Simulation summary

Q: What does vdW-DF2 give for Zn on the Cu site in Sr2Cu2CoO2S2 in #139 (1 out of 8)?
A: The DOS near EF (about ±0.4 eV) is 0.254 states/eV per atom, the spin polarization around the Fermi energy is -62.22 %, the total spin moment per cell is 4.03 μ_B and the maximum local spin moment is 0.930 μ_B.

Q: What does DFT-r2SCAN give for RhAsTe in #14?
A: The heat of formation is -0.56 eV/atom.

Q: What does PBEsol+DMFT give for CoPt3Se6 in #148?
A: The calculated band gap is 0.00 eV.

Q: What does HSE12 give for Sc6Sn2N in Fm-3m?
A: The DOS near EF (about ±0.2 eV) is 0.768 states/eV per atom.